Computed values

MACE-MPA-0 (machine-learned potential) run on K3NbO8 [I-42m], +1.2% biaxial strain in the (100) plane finished: volume = 17 Å³ per atom